{"compound": "TiTaNbC₃", "space_group": "No. 156", "system": "(11-20)-oriented surface, 9.3 Å thick layer", "method": "LDA", "electronic density of states near the Fermi level (within about 0.2 eV) [states/eV per atom]": 0.369}
{"compound": "ordered NiGe₀.₅Si₀.₅", "space_group": "No. 31", "system": "(100)-oriented surface, 8.4 Å thick layer", "method": "GGA-PBE", "electronic density of states near the Fermi level (within about 0.2 eV) [states/eV per atom]": 0.445}
{"compound": "K₂HgAs", "space_group": "No. 194", "method": "GGA-PBE", "electronic density of states near the Fermi level (within about 0.2 eV) [states/eV per atom]": 0.685}
{"compound": "HgIn₂", "space_group": "No. 139", "system": "(100)-oriented surface, 3.4 Å thick layer", "method": "GGA-PBEsol", "electronic density of states near the Fermi level (within about 0.2 eV) [states/eV per atom]": 0.646}
{"compound": "K₂Sn₂CTe", "space_group": "No. 156", "system": "(11-20)-oriented surface, 5.7 Å thick layer", "method": "GGA-PBEsol", "electronic density of states near the Fermi level (within about 0.2 eV) [states/eV per atom]": 0.245}
{"compound": "TaRu₂Al", "space_group": "No. 123", "system": "(110)-oriented surface, 6.5 Å thick layer", "method": "LDA", "electronic density of states near the Fermi level (within about 0.2 eV) [states/eV per atom]": 0.759}
{"compound": "VOBr", "space_group": "Pmmn", "system": "sheet, 1 layer", "method": "LDA", "electronic density of states near the Fermi level (within about 0.2 eV) [states/eV per atom]": 0.862, "spin polarization near the Fermi level [%]": 100, "largest single-site spin moment (m_max) [Bohr magnetons]": 1.923}
{"compound": "ZrTe2", "space_group": "P-3m1", "system": "sheet, 3 layers", "method": "PBE+D3(BJ)", "electronic density of states near the Fermi level (within about 0.2 eV) [states/eV per atom]": 0.329}
{"compound": "ThAgPO", "system": "(100)-cut slab, thickness: approx. 8 Å, indexing: ordered cell", "method": "LDA", "electronic density of states near the Fermi level (within about 0.2 eV) [states/eV per atom]": 0.150}
{"compound": "CaNiGeH", "space_group": "P4/nmm", "method": "GGA-PBE", "electronic density of states near the Fermi level (within about 0.2 eV) [states/eV per atom]": 0.356}
{"compound": "FeB-type YPt", "space_group": "Pnma", "method": "r²SCAN", "electronic density of states near the Fermi level (within about 0.2 eV) [states/eV per atom]": 0.535}
{"compound": "MnP-type palladium monosilicide", "space_group": "No. 62", "method": "LDA", "electronic density of states near the Fermi level (within about 0.2 eV) [states/eV per atom]": 0.238}
{"compound": "C14 Laves phase YRe₂", "system": "(10-10)-oriented surface, 14.1 Å thick layer", "method": "r²SCAN", "electronic density of states near the Fermi level (within about 0.2 eV) [states/eV per atom]": 0.681}
{"compound": "NbSiAs", "space_group": "P4/nmm", "method": "GGA-PBEsol", "electronic density of states near the Fermi level (within about 0.2 eV) [states/eV per atom]": 0.196}
{"compound": "orthorhombic platinum silicide", "space_group": "No. 62", "system": "(100)-oriented surface, 5.6 Å thick layer", "method": "GGA-PBE", "electronic density of states near the Fermi level (within about 0.2 eV) [states/eV per atom]": 0.547}
{"compound": "FePd", "space_group": "P63/mmc", "lab value": "FePd (P4/mmm): ordered moment = 2.9 μB (for Fe, neutron diffraction)", "method": "GGA-PBEsol", "electronic density of states near the Fermi level (within about 0.2 eV) [states/eV per atom]": 0.768, "mean magnitude of the group velocity on the Fermi surface [10⁵ m/s]": 3.778, "spin polarization near the Fermi level [%]": -62.90, "largest single-site spin moment (m_max) [Bohr magnetons]": 2.852}
{"compound": "RhCo", "system": "(001)-cut slab, approximately 8 Å in thickness, {10-11}-oriented in the parent hexagonal frame, nickel in place of the outermost cobalt", "method": "GGA-PBE", "electronic density of states near the Fermi level (within about 0.2 eV) [states/eV per atom]": 1.471, "spin polarization near the Fermi level [%]": -28.79, "largest single-site spin moment (m_max) [Bohr magnetons]": 1.859}
{"compound": "CoNiGe₂", "space_group": "No. 26", "system": "(010)-oriented surface, 6.0 Å thick layer", "method": "rev-vdW-DF2", "electronic density of states near the Fermi level (within about 0.2 eV) [states/eV per atom]": 0.483}
{"compound": "MoSi2-type Hf₂Cu", "space_group": "No. 139", "method": "r²SCAN", "electronic density of states near the Fermi level (within about 0.2 eV) [states/eV per atom]": 0.453, "mean magnitude of the group velocity on the Fermi surface [10⁵ m/s]": 3.953}
{"compound": "tungsten mononitride (WN)", "space_group": "No. 194", "system": "(10-10)-oriented surface, 9.8 Å thick layer", "method": "GGA-PBEsol", "electronic density of states near the Fermi level (within about 0.2 eV) [states/eV per atom]": 0.288}
{"compound": "RuIr", "space_group": "R-3m", "system": "(11-20) surface, 8.1 Å film", "method": "LDA", "electronic density of states near the Fermi level (within about 0.2 eV) [states/eV per atom]": 1.279}
{"compound": "tetragonal tungsten disilicide", "space_group": "No. 139", "method": "GGA-PBEsol", "electronic density of states near the Fermi level (within about 0.2 eV) [states/eV per atom]": 0.080}
{"compound": "AgAl", "space_group": "No. 166", "system": "(10-10)-oriented surface, 6.7 Å thick layer", "method": "RPBE", "electronic density of states near the Fermi level (within about 0.2 eV) [states/eV per atom]": 0.309}
{"compound": "PdPt₅Ge₃", "space_group": "No. 38", "method": "GGA-PBEsol", "electronic density of states near the Fermi level (within about 0.2 eV) [states/eV per atom]": 0.213}